Calculated properties

diamond cubic Si in Fd-3m, Pt on Si's site next to interstitial C, charge -1, spin 1/2, about Cs symmetry, nucleus: Pt with 5 Si at 2.35 to 2.51 Å, part of the defect, 3.47 Å from the atom with the most spin by DD-PBE0 on HSE06 geometries (remark: transition-metal guests' couplings missed their lab check) => A_iso(¹⁹⁵Pt) -19.7 MHz, anisotropic ¹⁹⁵Pt hyperfine coupling constant b (A∥ = a + 2b) 10.8 MHz
beta-silicon nitride, Pt_i, charge +1, spin 1/2, about Ci symmetry, nucleus: Pt with 6 N at 2.40 to 2.67 Å, part of the defect and with the most spin by HSE06 (remark: transition-metal guests' couplings missed their lab check; much of the isotropic part may be the PAW potential's error; the orbital term is left out, and may be large) => A_iso(¹⁹⁵Pt) -2382 MHz
ZnO (zinc oxide), Pt_Zn, charge +1, spin 1/2, about Cs symmetry, nucleus: Pt with 5 O at 2.03 to 2.21 Å, part of the defect and with the most spin by DD-PBE0 on HSE06 geometries (remark: transition-metal guests' couplings missed their lab check; much of the isotropic part may be the PAW potential's error; the orbital term is left out, and may be large) => A_iso(¹⁹⁵Pt) 1144 MHz